DFT results

compound & symmetry & method & net spin moment [μB/atom] \\
\hline
CaHfIr2 & Fm-3m & r²SCAN & 0.00 \\
zirconium gallium carbide (Zr5Ga3C) & P6_3/mcm & r²SCAN & 0.00 \\
Li-Gd compound LiGd & P4/nmm & r²SCAN & 0.00 \\
sodium uranium titanium oxide (Na2UTiO6) & R3 & HSEsol & 0.00 \\
LaCoSi3 & I4mm & r²SCAN+rVV10 & 0.00 \\
Ag2CdSiTe4 & I-4 & r²SCAN+rVV10 & 0.00 \\
Nb-Fe-Ni compound NbFe3Ni12 & Im-3m & r²SCAN & 0.97 \\
NaZnGe & Imm2 & r²SCAN & 0.00 \\